First-principles data

OsI2F2 (Cmmm, #65) / r2SCAN+rVV10 / energy offset ΔE to the next same-spin valence band: 0.59 eV
Fe2O2(TeO3) (P21/c, #14) / DFT-HSE06 / magnitude of the largest Fe magnetic moment within atomic spheres: 4.00 μ_B / magnitude of the largest O magnetic moment within atomic spheres: 0.12 μ_B